Computed values

- Mn2FeCo3Ni6 (Pmm2, #25): DFT (PBE) magnetic moment per atom 1.41 μB/atom
- Co2Si (Fm-3m), spins ferromagnetic: r2SCAN meta-GGA magnetic moment per atom 0.36 μB/atom
- V3ReS6Se2 (P3m1, #156): vdW-DF magnetic moment per atom 0.18 μB/atom
- NbV3O8 (Cm, #8), spins ferromagnetic: HSE06 hybrid DFT magnetic moment per atom 0.33 μB/atom
- ordered Ta0.5Nb0.5Co2 (R-3m, #166), spins ferromagnetic: DFT-LDA magnetic moment per atom 0.00 μB/atom
- H2CoSeO5 (C2/c), -3% biaxial strain in the (001) plane: PBE+U magnetic moment per atom 0.33 μB/atom
- TiSiCSn (R3m, #160): vdW-DF-cx magnetic moment per atom 0.04 μB/atom
- MoV3O8 (C2/m), +1.5% biaxial strain in the (001) plane, other dimensions held: r2SCAN meta-GGA magnetic moment per atom 0.42 μB/atom
- LiFeS2O8 (C2/m, #12), -0.75% biaxial strain in the (100) plane: PBE+U magnetic moment per atom 0.42 μB/atom
- CrFe3O6 (R3, #146), +2% biaxial strain in the (0001) plane: DFT (PBE) magnetic moment per atom 0.20 μB/atom
- CoFe2Ni (Pmm2, #25): DFT (PBE) magnetic moment per atom 1.85 μB/atom
- TiCo2Al (P4/mmm): DFT (PBE) magnetic moment per atom 0.22 μB/atom; vs lab value: TiCo2Al (Heusler): saturation moment per atom 0.185 μB
- LaNiCd (Pnma, #62): DFT (PBE) magnetic moment per atom 0.00 μB/atom
- SrEu (Cmmm, #65): DFT (PBEsol) magnetic moment per atom 0.00 μB/atom
- TiReS2Se2 (P3m1, #156): r2SCAN meta-GGA magnetic moment per atom 0.12 μB/atom
- BiSmCuO4 (I4mm), +2.4% uniaxial strain along [100], other dimensions held: DFT (PBE) magnetic moment per atom 0.69 μB/atom
- Ba5Co2Cr3O14 (P1, #1): r2SCAN meta-GGA magnetic moment per atom 0.08 μB/atom
- NiCoIn (P6_3/mmc, #194): DFT (PBEsol) magnetic moment per atom 0.19 μB/atom
- RuFe (Cmmm, #65): DFT (PBE) magnetic moment per atom 1.68 μB/atom
- MnTlF5 (Pnma, #62): r2SCAN meta-GGA magnetic moment per atom 0.00 μB/atom
- CoCl2 (I-42d, #122): r2SCAN meta-GGA (remark: not the ground state) magnetic moment per atom 1.00 μB/atom
- monoclinic Li2MnO3, +3% biaxial strain in the (001) plane, other dimensions held: vdW-DF magnetic moment per atom 0.00 μB/atom
- VNbO4 (Pc): DFT (PBE) magnetic moment per atom 0.33 μB/atom
- MnSe (R-3m, #166), +2% biaxial strain in the (0001) plane: vdW-DF magnetic moment per atom 0.00 μB/atom